Relaxed structures from a DFT study of gaseous Mg(NHMe)(NEtMe); name: (ethylmethylamido)(methylamido)magnesium

They can include metastable forms and fragments. An ion may have rearranged or come apart. Learned potentials proposed many of the starting structures.

The neutral form of Mg(NHMe)(NEtMe) (4 C, 12 H, 1 Mg and 2 N atoms, singlet), relaxed in ωB97X-D3(BJ):
19
pbc="F F F"
Mg 0.36 0.019 0.758
C -0.465 -1.73 3.065
N 0.011 -0.45 2.56
H -0.621 -2.439 2.231
H -1.436 -1.66 3.594
H 0.246 -2.222 3.758
H 0.148 0.191 3.33
C -1.611 0.796 -1.085
C -0.309 0.83 -1.882
N 0.803 0.447 -1.041
C 2.06 0.461 -1.751
H -1.814 -0.221 -0.698
H -2.486 1.082 -1.688
H -1.574 1.499 -0.23
H -0.173 1.851 -2.302
H -0.409 0.155 -2.76
H 2.067 -0.236 -2.617
H 2.311 1.466 -2.153
H 2.891 0.161 -1.09

The cation of Mg(NHMe)(NEtMe) (4 C, 12 H, 1 Mg and 2 N atoms, charge +1, doublet), relaxed in ωB97X-D3(BJ):
19
pbc="F F F"
Mg 0.627 -0.234 0.725
C -0.958 -1.251 3.02
N 0.336 -0.918 2.424
H -1.779 -1.041 2.311
H -1.169 -0.662 3.93
H -1.038 -2.32 3.286
H 1.08 -1.114 3.08
C -1.401 0.214 -0.853
C -0.295 0.667 -1.8
N 0.993 0.526 -1.153
C 2.146 0.925 -1.91
H -1.303 -0.859 -0.587
H -2.397 0.306 -1.308
H -1.442 0.837 0.063
H -0.427 1.722 -2.108
H -0.291 0.076 -2.736
H 2.174 0.382 -2.873
H 2.072 2.002 -2.157
H 3.073 0.742 -1.353

The anion of Mg(NHMe)(NEtMe) (4 C, 12 H, 1 Mg and 2 N atoms, charge -1, doublet), relaxed in ωB97X-D3(BJ):
19
pbc="F F F"
Mg 1.136 -0.621 0.508
C -0.16 -2.516 2.574
N -0.28 -1.502 1.551
H 0.904 -2.775 2.724
H -0.676 -3.475 2.332
H -0.542 -2.206 3.575
H -1.256 -1.267 1.417
C -1.612 0.77 -0.606
C -0.396 1.348 -1.324
N 0.842 0.773 -0.877
C 1.943 1.359 -1.594
H -1.675 -0.319 -0.764
H -2.548 1.228 -0.969
H -1.54 0.944 0.481
H -0.403 2.46 -1.187
H -0.538 1.205 -2.426
H 1.88 1.2 -2.7
H 2.016 2.467 -1.454
H 2.904 0.93 -1.263
